Simulation summary

AlHSe in P3m1, trigonal
functional: HSE06
calculated energy band gap: 3.98 eV

thallium hexachloroplatinate in Fm3̄m, cubic, gap: HSE06, wavelength: 589, thickness: 500
functional: r²SCAN+rVV10 with independent particles and HSE06's gap, at 589 nm
refractive index n (λ = 589 nm): 2.26
refractive-index anisotropy at 589 nm: 0.000